Relaxed structures from a DFT study of the reaction Co(CO)3(NO)* → Co(CO)2(NO)* + CO* on Co/Si-terminated CoSi(100) precovered with 4.3 I per nm²

They can include metastable forms and reference structures, such as a clean host or a free molecule. Learned potentials proposed many of the starting structures, and made any amorphous part.

A slab (Co48I5Si48), relaxed in rev-vdW-DF2 with the first 48 atoms held:
101
Lattice="12.4992 0 0 -3.1248 9.3744 0 0 0 25" pbc="T T F"
Co 0 2.219 6
Co 6.25 2.219 6
Co 3.125 5.344 6
Co 9.374 5.344 6
Co 0 8.469 6
Co 6.25 8.469 6
Si 0.983 0 6.055
Si 7.232 0 6.055
Si 4.107 3.125 6.055
Si 10.357 3.125 6.055
Si 0.983 6.25 6.055
Si 7.232 6.25 6.055
Si 4.687 0.58 6.874
Si 10.937 0.58 6.874
Co 2.468 1.562 6.929
Co 8.718 1.562 6.929
Si 1.562 3.704 6.874
Si 7.812 3.704 6.874
Co -0.657 4.687 6.929
Co 5.593 4.687 6.929
Si -1.562 6.829 6.874
Si 4.687 6.829 6.874
Co 2.468 7.812 6.929
Co 8.718 7.812 6.929
Co 4.687 2.468 8.21
Co 10.937 2.468 8.21
Co 1.562 5.593 8.21
Co 7.812 5.593 8.21
Co -1.562 8.718 8.21
Co 4.687 8.718 8.21
Si 0.58 1.562 8.264
Si 6.829 1.562 8.264
Si 3.704 4.687 8.264
Si 9.954 4.687 8.264
Si 0.58 7.812 8.264
Si 6.829 7.812 8.264
Co 5.344 0 9.139
Co 11.594 0 9.139
Si 3.125 0.983 9.084
Si 9.374 0.983 9.084
Co 2.219 3.125 9.139
Co 8.469 3.125 9.139
Si 0 4.107 9.084
Si 6.25 4.107 9.084
Co -0.906 6.25 9.139
Co 5.344 6.25 9.139
Si 3.125 7.232 9.084
Si 9.374 7.232 9.084
Co 0.019 2.221 10.414
Co 6.264 2.217 10.425
Co 3.14 5.347 10.424
Co 9.388 5.336 10.413
Co 0.015 8.473 10.418
Co 6.265 8.468 10.425
Si 4.117 3.123 10.482
Si 10.361 3.115 10.491
Si 0.989 6.248 10.479
Si 7.232 6.239 10.487
Si -2.136 9.371 10.48
Si 4.112 9.366 10.489
Si 4.701 0.562 11.327
Si 10.952 0.555 11.303
Co 8.746 1.53 11.336
Co 2.481 1.554 11.32
Si 1.567 3.683 11.33
Si 7.829 3.677 11.321
Co -0.651 4.667 11.323
Co 5.617 4.659 11.339
Si -1.56 6.802 11.318
Si 4.707 6.807 11.328
Co 2.481 7.789 11.334
Co 8.725 7.775 11.298
Co 4.731 2.502 12.599
Co 11.001 2.469 12.601
Co 1.594 5.605 12.584
Co 7.856 5.61 12.595
Co -1.533 8.717 12.58
Co 4.714 8.734 12.595
Si 0.609 1.518 12.821
Si 6.82 1.513 12.79
Si 3.699 4.646 12.79
Si 9.951 4.635 12.804
Si 0.579 7.756 12.797
Si 6.821 7.776 12.847
Co 8.467 9.29 13.406
Si 3.222 0.922 13.47
Si 9.491 0.901 13.529
Co 2.238 3.002 13.497
Co 8.464 3.017 13.462
Si 6.371 4.043 13.548
Si 0.098 4.054 13.535
Co -0.905 6.123 13.479
Co 5.328 6.149 13.474
Si 3.23 7.162 13.54
Si 9.444 7.174 13.495
Co 2.188 9.278 13.482
I -1.791 6.564 15.848
I 8.813 2.122 15.875
I 1.418 3.351 15.891
I 5.603 5.178 15.877
I 2.446 8.284 15.877
